Computed values

With transition-state theory on HSE06-D3(BJ)//r2SCAN+rVV10, we obtain for the reaction Si-H* + SiMe3(NMe2) → Si-NMe2* + SiHMe3 (SiMe3(NMe2) = (dimethylamino)trimethylsilane) on SiO2(101) (α-cristobalite, 4.9 Si-H/nm²) (A = 1.63 nm², P = 10 Pa) (remark: not checked against measurements) a common logarithm of k_des in s⁻¹ for the volatile product at 250 °C of 12.7.